Calculated properties

SrBiSe2F [P4/nmm], (001) surface
functional: r²SCAN+rVV10
γ_surf: 0.3 J/m2

Cs₃In₂Sb₂ [No. 71], (001) surface
functional: r²SCAN+rVV10
γ_surf: 0.2 J/m2

Ca3Pd2Ga2 [Pbcm], (100) surface
functional: DFT (PBEsol)
γ_surf: 0.8 J/m2

NaPrPb [No. 62], (101) surface
functional: r2SCAN meta-GGA
γ_surf: 0.7 J/m2

CaGeSe₂ [No. 6], (111) surface
functional: r²SCAN+rVV10
γ_surf: 0.5 J/m2

Li₆Mg [No. 148], (43̄1̄1) surface
functional: r2SCAN meta-GGA
γ_surf: 0.6 J/m2

Ga₄SnSb₂S [No. 121], (211) surface
functional: r²SCAN+rVV10
γ_surf: 0.7 J/m2

scandium aluminate (ScAlO₃) [No. 148], (21̄1̄3) surface
functional: r2SCAN meta-GGA
γ_surf: 1.5 J/m2

Mg₄TiN₄ [No. 2], (111) surface
functional: r2SCAN meta-GGA
γ_surf: 1.6 J/m2

AgCuZnSnTe₄ [No. 82], (123) surface
functional: r²SCAN+rVV10
γ_surf: 0.5 J/m2

SrY₂Se₄ [No. 62], (100) surface
functional: r²SCAN+rVV10
γ_surf: 0.7 J/m2

ordered Zr₀.₇₅Ti₀.₂₅N [No. 166], (011̄8) surface
functional: DFT (PBEsol)
γ_surf: 1.5 J/m2

ZnIn2GeAs4 [I-42m], (102) surface
functional: r²SCAN+rVV10
γ_surf: 0.7 J/m2

In5Te3 [Cmcm], (111) surface
functional: r²SCAN+rVV10
remark: perhaps lowered by a distortion
γ_surf: 0.3 J/m2

Sr₂Ni₅Zn₅ [No. 65], (111) surface, without spin polarization
functional: r2SCAN meta-GGA
γ_surf: 1.2 J/m2

ErNi₃Al₉ [No. 155], (022̄1) surface, without spin polarization
functional: r2SCAN meta-GGA
γ_surf: 1.7 J/m2

TaVB3 [Cmcm], (111) surface
functional: r2SCAN meta-GGA
γ_surf: 2.8 J/m2

Nb4Fe4Si7 [I4/mmm], (100) surface
functional: r2SCAN meta-GGA
γ_surf: 2.2 J/m2

Na2LiBe2F7 [P-421m], (111) surface
functional: r2SCAN meta-GGA
γ_surf: 0.5 J/m2

YMoB4 [Pbam], (211) surface
functional: r2SCAN meta-GGA
γ_surf: 2.5 J/m2

TaRh₂ [No. 62], (210) surface
functional: r2SCAN meta-GGA
γ_surf: 2.4 J/m2

Ag₂CuAsS₄ [No. 82], (112) surface
functional: r2SCAN meta-GGA
γ_surf: 0.4 J/m2

ScHf3Co8 [R3m], (01-15) surface
functional: r2SCAN meta-GGA
γ_surf: 2.5 J/m2

yttrium nickel borocarbide (YNi₂B₂C) [No. 139], (213) surface, without spin polarization
functional: r2SCAN meta-GGA
γ_surf: 2.0 J/m2

Li₂MgGeTe₄ [No. 82], (101) surface
functional: r²SCAN+rVV10
remark: may be polar
γ_surf: 0.5 J/m2

Ca2HfO4 [P42/ncm], (110) surface
functional: r2SCAN meta-GGA
γ_surf: 1.2 J/m2

Au₈GeS₆ [No. 33], (100) surface
functional: r2SCAN meta-GGA
γ_surf: 0.2 J/m2

Li₂HgBi [No. 225], (111) surface
functional: r²SCAN+rVV10
γ_surf: 0.6 J/m2

niobium tetrabromide (NbBr₄) [No. 12], (111) surface
functional: r²SCAN+rVV10
remark: perhaps lowered by a distortion
γ_surf: 0.2 J/m2

Zr2NbC2 [C2/m], (010) surface
functional: r2SCAN meta-GGA
γ_surf: 1.8 J/m2

ordered Sn₀.₅Ge₀.₅Se [No. 6], (110) surface
functional: r²SCAN+rVV10
γ_surf: 0.3 J/m2

Nb₅W₃ [No. 123], (104) surface
functional: r2SCAN meta-GGA
γ_surf: 2.7 J/m2